Simulation summary

Calculations on ordered Ga<sub>0.25</sub>In<sub>0.75</sub>Sb<sub>0.75</sub>As<sub>0.25</sub> (No. 25) with DFT-HSE06 yield a formation energy of -0.2 eV per atom.
Calculations on ordered AlAs<sub>0.8</sub>Sb<sub>0.2</sub> (No. 82) (+1.6% uniaxial strain along [001], other dimensions held) with DD-RSH-CAM yield a calculated smallest direct gap of 2.344 eV.
Calculations on BaZn2O3 (Immm) (on the lattice of SrZn2O3) with DFT-HSE06 yield a calculated band gap of 3.3 eV.
With DFT-PBEsol, we obtain for MgRh5 (P-62m) (+2% biaxial strain in the (0001) plane, other dimensions held) a lowest optical phonon at the zone centre (negative if imaginary) of 112.8 cm⁻¹.
Calculations on TaSi4C5 (P3m1) with PET-OMat-S (machine-learned potential) yield a lowest optical phonon at the zone centre (negative if imaginary) of 80.56 cm⁻¹.
With HSE06+D3, we obtain for Ca2In2S5 (P-3m1) a lattice constant a of 4.016 Å, a lattice constant c of 16.26 Å, a density of 3.437 g/cm³, a mean distance to the nearest neighbour of 2.544 Å, a shortest distance from In to its first shell of neighbours of 2.360 Å and a longest distance from In to its first shell of neighbours of 2.538 Å.
Calculations on Sc3InAl2N6 (P-3m1) with DFT-PBEsol yield a static dielectric constant of 35.
Calculations on PbZn3S2Se2 (Pm) (on the lattice of HgZn3S2Se2) with DFT-PBEsol yield a lowest optical phonon at the zone centre (negative if imaginary) of 24.75 cm⁻¹.